First-principles data

According to r2SCAN with spin–orbit coupling, electrons in RbMgBO3 (P213) has a Seebeck coefficient S at T = 600 K and doping concentration 1e+18 cm⁻³ of -497 μV K⁻¹, a Seebeck coefficient S at T = 600 K and doping concentration 1e+19 cm⁻³ of -301 μV K⁻¹ and a Seebeck coefficient S at T = 600 K and doping concentration 1e+20 cm⁻³ of -127 μV K⁻¹.
According to HSE06 with spin–orbit coupling, electron carriers in inverse spinel In<sub>2</sub>MgO<sub>4</sub> (P4<sub>1</sub>22) has a Seebeck coefficient S at T = 900 K and doping concentration 1e+18 cm⁻³ of -467 μV K⁻¹, a Seebeck coefficient S at T = 900 K and doping concentration 1e+19 cm⁻³ of -273 μV K⁻¹ and a Seebeck coefficient S at T = 900 K and doping concentration 1e+20 cm⁻³ of -108 μV K⁻¹.
At the r2SCAN+rVV10 level, spinel Cr<sub>2</sub>CuTe<sub>4</sub> shows a shortest Cu–Te bond length of 2.53 Å and a shortest Cr–Te bond length of 2.72 Å.
According to r2SCAN+rVV10, Cl<sub>9</sub>Cs<sub>3</sub>Sc<sub>2</sub> (R-3c) has a square root of the per-axis mean-square displacement (MSD) of Cs at 298 K of 0.158 Å, a square root of the per-axis mean-square displacement (MSD) of Sc at 298 K of 0.124 Å and a square root of the per-axis mean-square displacement (MSD) of Cl at 298 K of 0.149 Å.
At the r²SCAN level, Ga<sub>2</sub>MgO<sub>6</sub>Te (C2/c) (remark: without LO-TO splitting) shows a highest Γ-point phonon frequency of 778 cm-1.
At the HSE06 with spin–orbit coupling level, electron carriers in CuO<sub>3</sub>Ta (C2/m) shows a Seebeck coefficient S at T = 600 K and doping concentration 1e+18 cm⁻³ of -772 μV K⁻¹, a Seebeck coefficient S at T = 600 K and doping concentration 1e+19 cm⁻³ of -573 μV K⁻¹, a Seebeck coefficient S at T = 600 K and doping concentration 1e+20 cm⁻³ of -374 μV K⁻¹ and a Seebeck coefficient S at T = 600 K and doping concentration 1e+21 cm⁻³ of -168 μV K⁻¹.
According to r²SCAN, GaLuO<sub>3</sub> (P6<sub>3</sub>/mmc) has a centre of the most intense infrared absorption band of 338 cm-1, an absolute infrared intensity of the most intense band of 2151 km/mol, a total infrared absorption intensity of 3568 km/mol and a largest ω<sub>LO</sub> among the polar modes of 701 cm-1.
According to r²SCAN, Ba<sub>4</sub>InO<sub>8</sub>Sb (Cmmm) (at 300 kelvin) has a κ<sub>lat</sub> of 3.5 W/(m K), a monoisotopic lattice thermal conductivity of 3.5 W/(m K), a lattice thermal conductivity of a polycrystal with 100 nm grains of 2.5 W/(m K), a lattice contribution to the thermal diffusivity of 1.6 mm²/s, an isochoric heat capacity Cv of 2.12 MJ/(m³ K) and a heat-capacity-weighted anharmonic phonon linewidth as a percentage of frequency of 2.6.
At the HSE06 with spin–orbit coupling level, electron carriers in thiogallate-type Al<sub>2</sub>CdS<sub>4</sub> shows a Seebeck coefficient S at T = 600 K and doping concentration 1e+18 cm⁻³ of -422 μV K⁻¹, a Seebeck coefficient S at T = 600 K and doping concentration 1e+19 cm⁻³ of -230 μV K⁻¹ and a Seebeck coefficient S at T = 600 K and doping concentration 1e+20 cm⁻³ of -80 μV K⁻¹.
According to r²SCAN, BaO<sub>9</sub>Si<sub>4</sub> (P-6c2) has a thermal expansion contribution to the band gap temperature coefficient at room temperature of -0.12 meV/K, a lattice expansion contribution to the zero-point renormalization of the band gap of -41 meV and a ΔE<sub>g</sub>(300 K) from thermal expansion (incl. zero-point) of -63 meV.
At the r²SCAN level, LaPRh (I4<sub>1</sub>md) shows a F<sub>vib</sub>(50 K) of 29 meV per atom, a F<sub>vib</sub>(100 K) of 24 meV per atom, a F<sub>vib</sub>(200 K) of 2 meV per atom, a F<sub>vib</sub>(298 K) of -30 meV per atom, a F<sub>vib</sub>(600 K) of -173 meV per atom and a F<sub>vib</sub>(1000 K) of -422 meV per atom.
According to HSE06, CFNSSn (Pnma) has an ε<sub>inf</sub> of 3.86, a RI of 1.96, a birefringence magnitude of 0.196, a reflectivity below the band gap of 0.106 and an electronic polarisability of 11.3 Å³ per formula unit.